GaN, Ga-site Ge complexed with an interstitial H atom, charge state 0
functional: r2SCAN
remark: such values missed their lab check, which had only other elements
initial-state Ga 2p BE shift vs. the perfect crystal (avg. of 2 atoms, 2.4 Å from defect center): -0.07 eV
initial-state Ga 2p BE shift vs. the perfect crystal (avg. of 2 atoms, 2.7 Å from defect center): 0.14 eV
initial-state Ga 2p BE shift vs. the perfect crystal (avg. of 2 atoms, 3.4 Å from defect center): 0.03 eV
initial-state shift in Ga 2p core-electron binding energy (ΔCEBE) from its perfect-crystal value, for a single atom 3.5 Å from the defect center: 0.00 eV
initial-state shift in Ga 2p core-electron binding energy (ΔCEBE) from its perfect-crystal value, for a single atom 4.0 Å from the defect center: 0.11 eV

beta-Ga2O3 [C2/m], Ga-site Al complexed with Ga-site Si, +1 charge state, on two gallium sites, the first with 6 oxygen neighbors at 1.94–2.07 Å, the second with 4 at 1.84–1.87 Å
functional: r2SCAN
remark: such values missed their lab check, which had only other elements
initial-state shift in Ga 2p core-electron binding energy (ΔCEBE) from its perfect-crystal value, for a single atom 2.9 Å from the defect center: 0.43 eV
initial-state ΔE_B(Ga 2p) w.r.t. perfect crystal (avg. of 2 atoms at r = 3.4 Å from defect center, lower-valued of 2 site types at this r): 0.29 eV
initial-state Ga 2p core-level binding energy shift relative to the pristine crystal, averaged over 2 atoms at 3.4 Å from the defect center (higher value of 2 inequivalent site types at that distance): 0.54 eV
initial-state Ga 2p BE shift vs. the perfect crystal (avg. of 2 atoms, 4.8 Å from defect center): 0.47 eV

GaAs, Ga-site P, charge state 0
functional: r2SCAN
remark: such values missed their lab check, which had only other elements; metastable, as the same atoms form a lower defect; one k-point can split like atoms by about 0.3 eV
initial-state Ga 2p BE shift vs. the perfect crystal (avg. of 3 atoms, 3.6 Å from defect center): -0.02 eV
initial-state Ga 2p BE shift vs. the perfect crystal (avg. of 3 atoms, 4.1 Å from defect center): 0.14 eV
initial-state Ga 2p BE shift vs. the perfect crystal (avg. of 3 atoms, 4.5 Å from defect center): -0.24 eV

InGaZnO4 [P2/m], Ga vacancy defect complexed with an interstitial H atom, net charge -2, row-wise ordering of Ga and Zn atoms
functional: r2SCAN
remark: such values missed their lab check, which had only other elements
initial-state shift in Ga 2p core-electron binding energy (ΔCEBE) from its perfect-crystal value, for a single atom 2.9 Å from the defect center: -0.62 eV
initial-state Zn 2p BE shift vs. the perfect crystal (avg. of 2 atoms, 2.9 Å from defect center): -0.37 eV
initial-state shift in Zn 2p core-electron binding energy (ΔCEBE) from its perfect-crystal value, for a single atom 3.2 Å from the defect center: -1.03 eV
initial-state shift in Zn 2p core-electron binding energy (ΔCEBE) from its perfect-crystal value, for a single atom 3.3 Å from the defect center: -1.05 eV
initial-state shift in In 3d core-electron binding energy (ΔCEBE) from its perfect-crystal value, for a single atom 3.4 Å from the defect center: -0.69 eV
initial-state Zn 2p BE shift vs. the perfect crystal (avg. of 2 atoms, 3.7 Å from defect center): -0.86 eV